gaseous ScCl2(NiPr2), name: dichloro(diisopropylamido)scandium | ωB97X-D3(BJ) | zero-point energy 5.376 eV
layered hexagonal (held flat) Zn0.67Mg0.33O with Ga on 8.33% of the cation sites and compensating vacancies on 4.17% of the cation sites, stress-free, one quasi-random Zn26Mg16Ga4O48 cell | DFT-LDA (remark: not checked against measurements) | relative energy with respect to the wurtzite phase 8.5 meV per formula unit
hexagonal La2O3 (space group P-3m1, No. 164), Ti_La center, net spin 0 μB at charge +1 and 1 μB at charge 0 | HSE06 hybrid DFT (remark: the host also self-traps holes; such energies were too low in their lab check) | vertical emission energy for recombination of a valence band hole with the defect in charge state 0 2.59 eV
amorphous 2:1:2 indium-gallium-zinc oxide, In atom (bonded to 5 O at 2.02 to 2.42 Å), defect-free, quenched sample 7 | LAK on r²SCAN geometries (remark: such values missed their lab check, which had only other elements; a learned potential made the glass) | quadrupole coupling constant C_Q of ¹¹⁵In 312 MHz
α-cristobalite SiO2(101) with 4.9 single silanols per nm², reaction O-Ti(C5H5)(NMe2)2* + H2O → O-Ti(C5H5)(NMe2)(OH)* + HNMe2 (co-reactant's ligand exchange; following O-H* + TiCp(NMe2)3 → O-Ti(C5H5)(NMe2)2* + HNMe2; the grafted Ti is bonded to one O of the surface), 1.63 nm² cell | RPBE//r²SCAN+rVV10 (remark: r2SCAN+rVV10 missed its lab check on barriers; a higher saddle may lie on the way; a lower path may exist) | barrier height ΔE‡ referenced to the adsorbed reactant state 1.19 eV | transition state energy ETS referenced to the non-interacting reactants 0.85 eV | E(TS) − E(adsorbed products) 0.91 eV
zinc-blende Si0.5Ge0.5, Ag_Si center, an ordered alloy, charge -2, spin 1/2, about C1 symmetry, nucleus: Si with 4 Ge at 2.40 Å, 6.04 Å from the atom with the most spin | PBEsol on HSE06 geometries | site spin magnetisation (Voronoi-cell integration) 0.018 electrons
Co substituting for Al at the Σ9 (221)[1-10] symmetric tilt grain boundary in CsCl-type RuAl, 1.25 solute atoms per nm² | r2SCAN meta-GGA | minimum Co-Ru internuclear distance 2.34 Å | minimum Co-Al internuclear distance 2.72 Å | Bader charge of the Co solute -0.07 e | Δδn (normal expansion, relative to clean GB) -0.01 Å
wurtzite AlN (space group P6_3mc, No. 186), nearest-neighbor O_N–Ca_Al pair, charge +1, spin 1/2, about C1 symmetry, nucleus: Al with 4 N at 1.85 to 1.90 Å, 1.9 Å from the atom with the most spin | r²SCAN on HSE06 geometries | ²⁷Al quadrupolar coupling constant 5.45 MHz | site spin magnetisation (Voronoi-cell integration) -0.006 electrons
amorphous 5:1:6 indium-gallium-zinc oxide, O atom (bonded to 2 In and 2 Zn; 3.67 Å from the defect) at interstitial H (charge -1; as a hydroxyl; nearest metals Zn at 2.3 Å, Zn at 2.4 Å, Zn at 2.5 Å, In at 2.9 Å and Zn at 2.9 Å) | r2SCAN meta-GGA (remark: not checked against measurements; a learned potential made the glass; it may ionize in a larger cell; metals trap two of the electrons, and in HSE06 such forms are almost never as stable as charge +1; includes a lasting rearrangement of the glass; without the cell's charged background, about 0.2 eV higher per unit of positive charge; with the core hole its sign may differ) | ΔEB(O 1s, initial state) with respect to the pristine-film O average -0.01 eV | initial-state O 1s core-level binding energy shift relative to the same atom in the defect-free structure -0.17 eV
SrTiO3 (amorphous), reaction Ti-O + H2 → Ti-H + H-O of one molecule with one Ti-O bond, at one 1.98 Å bond picked for a low transition state, with the attacked Ti bonded to 5 O, and the leaving O to 3 Ti and 1 Sr at angles of 96°, 107° and 156° to the bond, at the transition state | r²SCAN+rVV10 (remark: a learned potential made the glass; other bonds change too; reducing the cations instead may be far more favourable; the attacked bond doesn't fully break) | QTAIM charge of the attacked Ti center 2.21 e | leaving O Bader charge -1.27 e | Bader charge q of the attacking H from the incoming molecule -0.52 e | QTAIM charge of the transferred H atom 0.41 e
threefold-coordinated Ga atom with one dangling bond and three N neighbours, near the interface between SiO2 and the polar faces of Al0.25Ga0.75N, 0.6 Å into the Al0.25Ga0.75N from interface 1, the metal face, (0001), of Al0.25Ga0.75N against SiO2, total charge 0, reaction: among the atoms of Ga• + HCl, a step that breaks Ga-Cl, Ga-H, Ga-O and Cl-H and forms Al-Cl and O-H | r2SCAN meta-GGA (remark: one path at one site in one model; a more direct path may be much lower; may include a change elsewhere in the stack; not checked against measurements) | forward activation energy 0.03 eV | ETS − EFS 0.96 eV
bare Co(0001) surface, band of the Mo-O stretch of O bonded to two Co and Mo (one mode per cell) at the reacting site after the step MoO2Cl2 → MoO2Cl* + Cl*, 0.8 nm² cell | r²SCAN+rVV10 (remark: such values missed their lab check in r2SCAN+rVV10; the product may have lower forms) | wave number (harmonic) 647 cm^-1
hydroxylated bixbyite Y2O3(111), with 3.1 bridging OH per nm², band of the skeletal bend at Mo bonded to Cl and three O (mixed with the skeletal bend at Y bonded to six O; Y-O stretch of O bonded to Mo and Y; 2 modes per cell) at the reacting site after the step O-H* + MoO2Cl2 → O-MoO2Cl* + HCl, 1.9 nm² cell | r²SCAN+rVV10 (remark: the product may have lower forms) | band composition (share of the assigned motion) 47 %
Pt/Cu(110) (single adatom, 1.5% biaxial tensile strain) | transition-state theory on PBEsol with r²SCAN+rVV10's prefactor (remark: not checked against measurements) | single-path hopping rate in the second most favorable direction at 25 °C 3.6e-23 s⁻¹ | single-path hopping rate in the second most favorable direction at 100 °C 3.4e-16 s⁻¹ | single-path hopping rate in the second most favorable direction at 250 °C 3.1e-08 s⁻¹ | single-path hopping rate in the second most favorable direction at 400 °C 0.00079 s⁻¹
a shorted capacitor of wurtzite Al0.67Sc0.33N (0001) between Ru(0001) electrodes, 8 cation planes thick, ordered alloy with zigzag chains of the rarer cation, hcp Ru strained to fit the film, abrupt single-domain model, polarized from bottom to top, with one N moved from the film's outermost layer into the electrode at the top interface, one per 83 Å², neutral cell | RPBE on r²SCAN+rVV10 geometries (remark: not checked against measurements) | film-to-electrode N transfer energy ΔE 2.95 eV
clean TiN(100), ordered monolayer of the carboxylic acid C7HF5O2 (R-COOH → RCOO* + ½ H2, R = pentafluorophenyl), 3.2 molecules per nm², 2 per cell | rev-vdW-DF2 (remark: this kind of calculation missed its lab check; such changes were mostly too negative) | work-function modification Δϕ due to the coating 1.28 eV
hydroxylated α-Al2O3(0001) with 15.3 bridging OH per nm², reaction O-Ti(OiPr)3* + H2O → O-Ti(OH)(OiPr)2* + iPrOH (co-reactant's ligand exchange; following O-H* + Ti(OiPr)4 → O-Ti(OiPr)3* + iPrOH; the grafted Ti is bonded to one O and two OH of the surface), 1.37 nm² cell | HSE06-D3(BJ)//r²SCAN+rVV10 | E_LUMO of the reacted slab vs. vacuum (any gas-phase product removed) -1.12 eV
cyclo[C(O)CHCH2CHCHCHCHCH](ads) + O(ads) → cyclo[C(O)CCH2CHCHCHCHCH](ads) + OH(ads) on Rh(100) | rev-vdW-DF2 | length of the breaking C-H bond in the transition state 1.49 Å | d(H–O) at the transition state for the incipient bond 1.17 Å | modulus of the imaginary harmonic frequency of the transition structure on a rigid slab 1262 cm^-1 | net Bader charge of the adsorbate at the transition state -1.16 e | zero-point vibrational energy correction to the forward reaction barrier -0.13 eV
ferroelectric orthorhombic HfO2, nearest-neighbor H_i–Mg_Hf pair, charge 0, spin 1/2, about C1 symmetry, nucleus: O with 3 Hf at 2.05 to 2.15 Å, 2.76 Å from the atom with the most spin | r²SCAN on HSE06 geometries (remark: this charge is never the stable one; the electron may be partly the host's own) | oxygen-17 quadrupole coupling constant (QCC) 2.18 MHz | site spin magnetisation (Voronoi-cell integration) 0.026 electrons
In diffusion along the Rh(111)/Al-terminated α-Al2O3(0001) coincidence interface, matched at 3:1 surface cells, rotated by 30°, Al2O3 strained by -2.2% and -2.2% | r2SCAN meta-GGA (remark: this method missed its lab check; an idealized interface; the cell's two interfaces act on each other across the thin layer) | segregation energy from the energetically most favorable site in bulk rhodium (negative if exothermic) -0.37 eV
rhombohedral Bi2Se3 (space group R-3m, No. 166), Mn_Bi center | HSE06 hybrid DFT (remark: a further charge may be stable; this method missed its lab check) | highest thermodynamically stable charge state 0.00 e | lowest stable charge state -1 e
amorphous InGaZnO4 quenched at 3 K/ps, Ga atom (bonded to 5 O; 2.13 Å from the defect) at an O vacancy (charge +2; the missing O was bonded to 3 Ga; nearest metals Ga at 1.6 Å, Ga at 2.1 Å, Ga at 2.7 Å, Ga at 2.7 Å and In at 3.2 Å) | HSE06 on r²SCAN geometries (remark: such values missed their lab check; a learned potential made the glass; includes a lasting rearrangement of the glass) | ⁷¹Ga C_Q -24.4 MHz
Pca2₁ ZrO2:C (1.56% anion-site substitution, 1.56% of O sites vacant for charge compensation), stress-free, Zr32CO62 cell, lowest unconstrained path found for polarization reversal in 32 formula units | r²SCAN+rVV10 (remark: not checked against measurements; its saddle is one of uniform reversal) | polarization switching barrier 15.5 meV per formula unit
one Cs atom on free-standing graphene with a divacancy rebuilt as three pentagons and three heptagons, at the transition state for passing through | r²SCAN+rVV10 | atom-to-midplane distance of the sheet 0.12 Å | Bader charge of Cs 0.88 e | Hirshfeld spin population of Cs, N↑ − N↓ 0.15 μ_B | total magnetic moment 1 μ_B | r_min(Cs–C) 2.24 Å | energy cost of deforming the sheet 11.62 eV
zinc-blende GaP, Ba_Ga center | HSE06 hybrid DFT (remark: not checked against measurements) | (0/-1) thermodynamic transition level above the valence band edge 1.04 eV | (0/-1) thermodynamic transition level below the conduction band edge 1.22 eV
(-111)-oriented monoclinic ZrO2 with a bare surface, band of the Hf-Cl stretch of Cl bonded to Hf (one mode per cell) at the reacting site before the step HfCl3* → HfCl2* + Cl* (earlier: HfCl4 dissociates at its bond to Cl), 1.3 nm² cell | DFT (PBEsol) (remark: not checked against measurements) | infrared band strength per cell for out-of-plane polarisation 20 km/mol
β-ZrF4 (-111) surface, ligand transfer F* + Al(C2H5)3 → C2H5* + AlF(C2H5)2, which hands C2H5 to a top Zr atom (originally bonded to 6 F), 1.80 nm² cell | r²SCAN+rVV10 (remark: this method missed its lab check on barriers; a higher saddle may lie on the way; a lower path may exist; a more strongly bound state lies off this path) | overall activation energy with desorption included, taken as the largest climb from any state to a later one 1.20 eV
amorphous indium gallium oxide with an atomic In:Ga ratio of 1:2, O atom (neighbours Ga at 1.81 Å (which has 4 O), Ga at 1.85 Å (4 O), Ga at 1.91 Å (4 O)), defect-free, quenched sample 7, 1 eV broadening, energy scale calibrated to ZnO's measured peak | r²SCAN with half a core hole (remark: such values missed their lab check; a learned potential made the glass) | O K-edge XANES onset energy at σ = 0.25 Mb 533.39 eV | centroid energy of the O K-edge absorption spectrum between 528 and 548 eV 539.60 eV | O K-edge NEXAFS peak position (1st of 2) 534.9 eV | O K-edge NEXAFS peak energy (2nd peak out of 2) 538.6 eV
ordered Mg0.25Zn0.75Se (space group P-43m, No. 215), In_Zn center, an ordered alloy | HSE06 hybrid DFT (remark: a further charge may be stable; this method missed its lab check) | highest thermodynamically stable charge state 1 e | lowest stable charge state 0.00 e
amorphous 1:3:2 indium-gallium-zinc oxide, metal with a share of the trapped electrons at an O vacancy (charge 0) | LAK on r²SCAN geometries (remark: such values missed their lab check; a learned potential made the glass; some sites include a lasting rearrangement of the glass) | highest gallium-71 quadrupolar coupling magnitude C_Q across 35 sites where the atom is gallium 31.0 MHz | SD (1σ) of absolute ⁷¹Ga C_Q values (35 Ga sites) 6.4 MHz | ⁷¹Ga mean absolute C_Q over 32 sites bonded to 3 O 20.0 MHz | ⁷¹Ga mean absolute C_Q over 3 sites bonded to 4 O 14.2 MHz
ferroelectric o-phase (Pca21) HfO2 (001) layer between two grounded Ti-terminated TiN (111) contacts, 8 cation planes thick, rock-salt TiN strained to fit the film, abrupt single-domain model, polarization counted from cubic fluorite, with 1/2 O removed for each outermost cation at its top interface, polarized away from the top interface | PBEsol with a finer k-mesh on r²SCAN+rVV10 geometries (remark: not checked against measurements; includes any change in the interface's reconstruction) | formation energy of the O-deficient interface from the stoichiometric one, referenced to O2 at 0 K without correction 5.41 eV per O removed
the aqueous cleavage of the Ge-O bond of Ge(SiH3)3-OH (a cluster model of SiGe) by HF2⁻, 3 further explicit waters, etchant at 1 mol/L, associative path | PBE0-D3(BJ)/SMD//B3LYP-D4 (remark: this method missed its lab check; the change with temperature is unreliable) | log10 of the Eyring rate constant per bond (s⁻¹) at 80 °C and 1 M etchant 3.8